| Compound | Symmetry | System | Method | Mean transverse strain [%] |
|---|---|---|---|---|
| PdAg2Cu3Sn6 | P3m1 | under uniaxial strain of -1% in the [0001] direction | DFT (r2SCAN) | 0.285 |
| Li2CaAg2As2 | R-3m | under uniaxial strain of +1.5% in the [0001] direction | DFT (r2SCAN) | -0.121 |
| Ga2S3 | I4_1md | under uniaxial strain of +1% in the [001] direction | hybrid DFT (HSE06) | 0.049 |
| Ta2Mo2S7Te | P3m1 | under uniaxial strain of +0.5% in the [1-100] direction | r2SCAN+D3(BJ) | -0.097 |
| InAl3As2P2 | P3m1 | -1.5% uniaxial strain along [11-20] | hybrid DFT (HSE06) | 0.369 |
| SnB2VO6 | R-3 | under uniaxial strain of -2.4% in the [0001] direction | hybrid DFT (HSE06) | 0.496 |
| NbCo2 | P6_3/mmc | under uniaxial strain of -1% in the [0001] direction | DFT (PBEsol) | 0.302 |
| Ruddlesden-Popper Sr2TiO4 | I4/mmm | +4.5% uniaxial strain along [110] | DFT (PBEsol) | -1.014 |